Computed values

crystal	case	method	remark	0 K thermochemical threshold energy [eV]
the gas-phase dissociative electron attachment e⁻ + InCl2(NMe3) → InCl(NMe3) + Cl⁻	-	CCSD(T)//ωB97X-D3(BJ)	not checked against measurements	-1.16
gas-phase dissociative ionization e⁻ + Hf(MeCp)(NMe2) → Hf(MeCp) + NMe2⁺ (rearranged) + 2 e⁻	-	PBE0-D3(BJ)//ωB97X-D3(BJ)	not checked against measurements; a ground state's spin is unsure	9.65
gas-phase dissociative ionization e⁻ + Pt(MeCp)Me2(NH2) → Pt(MeCp)Me2⁺ + NH2 + 2 e⁻	-	ωB97M-V//ωB97X-D3(BJ)	not checked against measurements	8.82
the gas-phase dissociative ionization e⁻ + Ti(OMe)4(NHMe2) → Ti(OMe)3(NHMe2) + OCH3⁺ (rearranged) + 2 e⁻	-	B2GP-PLYP-D3(BJ)//ωB97X-D3(BJ)	not checked against measurements	11.20
the gas-phase dissociative ionization e⁻ + Mg(SiMe3)2 → Mg(SiMe3) + SiMe3⁺ + 2 e⁻	-	PBE0-D3(BJ)//ωB97X-D3(BJ)	not checked against measurements	8.40
gas-phase ion-pair formation e⁻ + MgCp(NHtBu) → MgCp⁻ + NHtBu⁺ (rearranged) + e⁻	-	r2SCAN-D4//ωB97X-D3(BJ)	not checked against measurements	7.36
gas-phase dissociative electron attachment e⁻ + SbMe2(NiPr2) → SbMe(NiPr2) + CH3⁻	-	ωB97M-V//ωB97X-D3(BJ)	not checked against measurements	2.43
the gas-phase dissociative ionization e⁻ + HfF2(NMe2) → HfF2 + NMe2⁺ (rearranged) + 2 e⁻	-	B2GP-PLYP-D3(BJ)//ωB97X-D3(BJ)	not checked against measurements; the spin-orbit correction may lower a closed shell slightly too much	9.75
gas-phase ion-pair formation e⁻ + AsMe2(NEt2) → AsMe(NEt2)⁺ + CH3⁻ + e⁻	-	ωB97M-V//ωB97X-D3(BJ)	not checked against measurements	8.74
the gas-phase dissociative ionization e⁻ + NbCl4(NHMe) → NbCl3(NHMe)⁺ + Cl + 2 e⁻	-	CCSD(T)//ωB97X-D3(BJ)	not checked against measurements; some of this molecule's thresholds have a large triples correction	10.24
gas-phase ion-pair formation e⁻ + CoCp(CO)(NMe3) → CoCp(NMe3)⁻ (as loosely held pieces) + CO⁺ + e⁻	-	ωB97M-V//ωB97X-D3(BJ)	not checked against measurements; a ground state's spin is unsure	15.84
gas-phase dissociative ionization e⁻ + BMe2(Me-amd) → BMe(Me-amd) + CH3⁺ + 2 e⁻	Me-amd: N,N'-dimethylacetamidinato	PBE0-D3(BJ)//ωB97X-D3(BJ)	not checked against measurements	13.31
gas-phase dissociative electron attachment e⁻ + LaCl2(OtBu) → LaCl2 + OtBu⁻	-	ωB97M-V//ωB97X-D3(BJ)	not checked against measurements	3.39
gas-phase dissociative ionization e⁻ + MgCpCl → MgCl + Cp⁺ + 2 e⁻	-	ωB97M-V//ωB97X-D3(BJ)	not checked against measurements	11.95
the gas-phase dissociative electron attachment e⁻ + CoCp(C2Me2)(CO) → Co(C2Me2)(CO) + Cp⁻	C2Me2: 2-butyne	r2SCAN-D4//ωB97X-D3(BJ)	not checked against measurements; the double hybrid and the other functionals disagree	1.41
gas-phase dissociative ionization e⁻ + NiCp(OH) → Ni(OH) + Cp⁺ + 2 e⁻	-	CCSD(T)//ωB97X-D3(BJ)	not checked against measurements; spin-contaminated	12.31
gas-phase ion-pair formation e⁻ + VCl3(NEt2) → VCl2(NEt2)⁺ + Cl⁻ + e⁻	-	PBE0-D3(BJ)//ωB97X-D3(BJ)	not checked against measurements	7.55
gas-phase dissociative ionization e⁻ + InMe2(tBu) → InMe(tBu)⁺ + CH3 + 2 e⁻	-	CCSD(T)//ωB97X-D3(BJ)	not checked against measurements	8.32
gas-phase dissociative electron attachment e⁻ + BMe2(hfac) → BMe2⁻ + hfac	hfac: hexafluoroacetylacetonato	ωB97M-V//ωB97X-D3(BJ)	not checked against measurements	5.62
gas-phase dissociative ionization e⁻ + Co(acac)(C2H4) → Co(acac) + C2H4⁺ + 2 e⁻	acac: acetylacetonato	r2SCAN-D4//ωB97X-D3(BJ)	not checked against measurements	12.18
gas-phase ion-pair formation e⁻ + AcOtBu → (CH3)3COCO⁺ (as loosely held pieces) + CH3⁻ + e⁻	parent molecule: tert-butyl acetate	CCSD(T)//ωB97X-D3(BJ)	not checked against measurements	9.67
gas-phase ion-pair formation e⁻ + Zr(OMe)3(OSiMe3) → Zr(OMe)3⁺ + OSiMe3⁻ + e⁻	-	ωB97M-V//ωB97X-D3(BJ)	not checked against measurements	8.66
gas-phase dissociative electron attachment e⁻ + SiMe3(hfac) → SiMe3⁻ + hfac	hfac: hexafluoroacetylacetonato	PBE0-D3(BJ)//ωB97X-D3(BJ)	not checked against measurements	3.70
gas-phase ion-pair formation e⁻ + InCl2(iPr-amd) → InCl(iPr-amd)⁺ + Cl⁻ + e⁻	iPr-amd: N,N'-diisopropylacetamidinato	r2SCAN-D4//ωB97X-D3(BJ)	not checked against measurements	6.74
gas-phase DEA reaction ZrCl₄(NH₃) + e⁻ → ZrCl₃(NH₃)⁻ + Cl	-	CCSD(T)//ωB97X-D3(BJ)	not checked against measurements	3.76
the gas-phase dissociative electron attachment e⁻ + Ni(OH)(hfac) → Ni(OH)⁻ + hfac	hfac: hexafluoroacetylacetonato	ωB97M-V//ωB97X-D3(BJ)	not checked against measurements; a ground state's spin is unsure	3.35
gas-phase dissociative ionization e⁻ + Ti(OMe)4(NHMe2) → Ti(OMe)4⁺ + HNMe2 + 2 e⁻	-	ωB97M-V//ωB97X-D3(BJ)	not checked against measurements	9.47
the gas-phase dissociative ionization e⁻ + SeCl(OSiMe3) → SeCl + OSiMe3⁺ (rearranged) + 2 e⁻	-	CCSD(T)//ωB97X-D3(BJ)	not checked against measurements	8.94
gas-phase dissociative ionization e⁻ + Hf(SiH3)(NMe2)3 → Hf(SiH3)(NMe2)2⁺ + NMe2 + 2 e⁻	-	PBE0-D3(BJ)//ωB97X-D3(BJ)	not checked against measurements	9.93
the gas-phase dissociative electron attachment e⁻ + SePhCl → SePh⁻ + Cl	-	ωB97M-V//ωB97X-D3(BJ)	not checked against measurements	0.31
gas-phase dissociative electron attachment e⁻ + Ti(OMe)3(OSiMe3) → Ti(OMe)3⁻ + OSiMe3	-	B2GP-PLYP-D3(BJ)//ωB97X-D3(BJ)	not checked against measurements	5.06
gas-phase dissociative electron attachment e⁻ + BH(iPr)2 → B(iPr)2⁻ + H	-	CCSD(T)//ωB97X-D3(BJ)	not checked against measurements	4.07